Computed values

- unsupported (110) nanosheet comprising 6 cationic layers of t-ZrO2 (P42/nmc), HCl adsorbed on both surfaces at 2 per 26 Å² each, indexed to lattice parameters 3.6, 3.6 and 5.2 Å: r²SCAN+rVV10 (remark: the same calculation in HSE06 missed its lab check; it may have no barrier to the lower form; sensitive to the arrangement of H; only metastable; the k-mesh can miss a band edge) ionisation energy (from the bulk band edge, mean of both faces) 8.96 eV
- a free-standing (110) film of 4 cation layers cut from monoclinic (P21/c) HfO2, bare: r²SCAN+rVV10 (remark: not checked against measurements; the k-mesh can miss a band edge) ionisation energy (mean of both faces) 6.23 eV, electron affinity (mean of both faces) 1.85 eV, computed band gap (counting any surface states) 4.4 eV
- a free-standing (011) film of 8 cation layers cut from polar orthorhombic (Pca21) Hf0.5Zr0.5O2, polar axis c, Hf and Zr in alternate planes, 1×2 cell, with 1 × (F⁻ added on the positive face and O replaced by F on the negative face) per 75 Å² cell: r²SCAN+rVV10 (remark: not checked against measurements; the k-mesh can miss a band edge) ionisation energy (polarization's positive face) 6.91 eV, ionisation energy (polarization's negative face) 7.13 eV, electron affinity (polarization's positive face) 3.06 eV, electron affinity (polarization's negative face) 3.27 eV, computed band gap (counting any surface states) 3.9 eV